Simulation summary

Compound, Space group, Case, Functional, Mean distance to the nearest neighbour [Å], Shortest distance from Si to its first shell of neighbours [Å], Longest distance from Si to its first shell of neighbours [Å]
GeSi2N4, No. 6, +1.12% shear strain between [001] and [010], GGA-PBEsol, 1.749, 1.724, 1.765